| crystal | space group | case | theory | remark | result | experimental value |
|---|---|---|---|---|---|---|
| calcium lead telluride (Ca2PbTe3) | P-3m1 | - | r²SCAN | - | enthalpy of formation -1.44 eV/atom | - |
| SrCdSSe | R3m | - | r²SCAN | - | CBM effective mass 0.19 m_e | - |
| CaCuRuGe2 | I-4m2 | - | GGA-PBEsol | - | enthalpy of formation -0.41 eV/atom | - |
| Nb5C2N3 | P-6m2 | - | GGA-PBEsol | - | frequency of the lowest Γ-point optical mode (negative values denote imaginary frequencies) 100.2 cm⁻¹; phonon-limited basal-plane resistivity at 300 K 13.39 uOhm cm; ρ_ph(300 K) along c 118.3 uOhm cm; electron-phonon coupling constant λ 0.268; average distance an electron travels between collisions at 300 K 7.358 nm | - |
| Be2CdZnTe4 | I-4 | - | PET-OMAD-S (machine-learned potential) | - | G_Hill 25.10 GPa; VRH Young's modulus 64.60 GPa; C11 75.37 GPa; C12 39.77 GPa; C13 39.43 GPa; C33 67.54 GPa | - |
| CsRbBr2 | R-3m | - | DD-RSH-CAM | - | calculated band-gap energy 7.62 eV | - |
| cadmium tin selenide (Cd3SnSe4) | Pm-3m | - | HSE | doubtful: it includes the strain energy of another functional's geometry | energy of mixing ΔE_mix (reference states: CdSe and SnSe, both in space group Fm-3m) 7.462 meV/atom | - |
| titanium silicide (Ti3Si) | Pm-3n | constrained to the V3Si lattice | HISS | without LO-TO splitting | highest phonon wavenumber at q = 0 (without LO–TO splitting) 406 cm⁻¹ | - |
| molybdenum germanide (Mo2Ge) | P-31m | - | r²SCAN | doubtful: it relaxed to a cell whose proportions differ from the given one's by over 8%; without LO-TO splitting | highest phonon wavenumber at q = 0 (without LO–TO splitting) 304 cm⁻¹ | - |
| HfTi3CN2 | Imm2 | - | r²SCAN | - | electron-phonon coupling constant λ 0.793; average distance an electron travels between collisions at 300 K 2.535 nm | - |
| Cs2KLa3Te6 | C2/m | on the lattice of Cs2KAc3Te6 | HISS | - | calculated band-gap energy 2.65 eV | - |
| In2Si2S3O3 | P1 | uniaxial strain ε = -1% along [001] | GGA-PBEsol | - | frequency of the lowest Γ-point optical mode (negative values denote imaginary frequencies) 58.25 cm⁻¹ | - |
| Hg4SeTe3 | I-42m | constrained to the Cd4SeTe3 lattice | PET-OMAD-S (machine-learned potential) | without LO-TO splitting | highest phonon wavenumber at q = 0 (without LO–TO splitting) 161 cm⁻¹ | - |
| In4P2NSb | Pmm2 | - | SCAN | doubtful: it includes the strain energy of another functional's geometry | energy of mixing ΔE_mix (reference states: In4N3Sb and In4P3Sb, both in space group Pmm2) 33.90 meV/atom | - |
| NbVRh2Pt2Zn2 | C222 | - | r²SCAN | - | mean atomic volume 14.4 Å^3/atom | - |
| lithium gallium selenide (LiGaSe2) | P-4m2 | constrained to the LiGaS2 lattice | r²SCAN | - | average nearest-neighbor distance ⟨d_NN⟩ 2.340 Å; avg. NN distance at the Se site (4 neighbors) 2.343 Å | - |
| Ba2BiSbO6 | C2/m | +3% uniaxial strain along [100], other dimensions held | M06-SX | - | calculated band-gap energy 3.07 eV | - |
| SbSAt | P21/m | - | LDA | - | enthalpy of formation -0.36 eV/atom | - |
| NaLiAl2Te4 | I-4 | - | PET-OMAD-S+D3(BJ) (machine-learned potential) | - | C11 45.66 GPa; C12 25.74 GPa; C13 27.81 GPa; C33 24.12 GPa; C44 7.42 GPa | - |
| Mo3Ru | P4/mmm | - | GGA-PBEsol | - | θ_D from the mean sound velocity 421.9 K | - |
| Ba-Pd-Zn compound BaPdZn3 | I4mm | - | r²SCAN | - | density 6.816 g/cm3; average nearest-neighbor distance ⟨d_NN⟩ 2.774 Å; cell parameter a 4.483 Å; c lattice constant 10.66 Å; avg. NN distance at the Pd site (5 neighbors) 2.612 Å | - |
| ZnCd3S2Te2 | Fmm2 | - | PET-OMAD-S (machine-learned potential) | - | mean atomic volume 27.6 Å^3/atom | - |
| Sc-Ti-Cu compound Sc2TiCu3 | Cmmm | - | MACE-MPA-0 (machine-learned potential) | - | mean atomic volume 16.3 Å^3/atom | - |
| zinc-blende CdTe | F-43m | +2% biaxial strain in the (111) plane | r²SCAN | - | cell parameter a 6.612 Å; density 5.520 g/cm3; average nearest-neighbor distance ⟨d_NN⟩ 2.846 Å; minimum distance from Te to its nearest neighbors 2.846 Å; longest Te bond length in the first coordination shell 2.869 Å; strain along the (111) plane normal -1.598 % | unstrained CdTe (zinc blende, F-43m): density 5.8 g/cm³; unstrained CdTe (β, cubic, F-43m): a = 6.48 Å |
| ZnTlAlSeTe3 | P1 | - | GGA-PBEsol | - | enthalpy of formation -0.33 eV/atom | - |
| Pb3S2Se | C2/c | (001) plane strained biaxially by -2.4% | HISS+SOC | - | total energy per atom referenced to zero strain 5.964 meV/atom; average in-plane stress (σ_xx + σ_yy)/2 (tensile > 0) -0.909 GPa | - |
| yttrium indium nitride (Y2InN) | C2/m | - | MACE-MPA-0 (machine-learned potential) | - | mean atomic volume 21.1 Å^3/atom | - |
| Nb3CoIr2Al6 | Cmmm | - | GGA-PBEsol | - | mean atomic volume 14.5 Å^3/atom | - |
| Cs2K3NaH4F2 | C2 | - | GGA-PBEsol | doubtful: the cell and its end members may not have kept one structure | energy of mixing ΔE_mix (reference states: CsNa2H2F and CsK2H2F, both in space group Immm) 9.937 meV/atom | - |
| V3W5 | Im-3m | - | LDA | - | mean atomic volume 14.3 Å^3/atom | - |
| SrCu2GaSn | Imm2 | on the lattice of SrAg2GaSn | r²SCAN | without LO-TO splitting | highest phonon wavenumber at q = 0 (without LO–TO splitting) 157 cm⁻¹ | - |
| Nb-Pt-Al compound NbPtAl2 | P4/mmm | uniaxial strain ε = -1.5% along [001] | r²SCAN | - | mean atomic volume 15.5 Å^3/atom | - |